| crystal | case | method | remark | ¹⁷O C_Q [MHz] |
|---|---|---|---|---|
| low-density amorphous InGaZnO4 (5.24 g/cm³) | O atom (bonded to 1 In and 2 Ga; 2.57 Å from the defect) at an O vacancy holding two H (charge 0; as two H on metals; the missing O was bonded to 2 Ga and 1 Zn; nearest metals Ga at 1.7 Å, Ga at 1.9 Å, Zn at 3.4 Å, In at 3.9 Å and Ga at 4.1 Å) | HSE06 on r²SCAN geometries | such values missed their lab check; a learned potential made the glass | 6.33 |